We ran GGA-PBEsol on hexagonal Cs2AgAuTe2 [P-6m2, no. 187] (remark: without LO-TO splitting) and found that its top optical phonon is 145 cm⁻¹.

When V_Mg^{0} in cubic MgY3C [Pm-3m, no. 221] (calculated in a cell of 40 atoms) is calculated with LDA, the density of states within about 0.4 eV of the Fermi level is 0.976 states/eV per atom.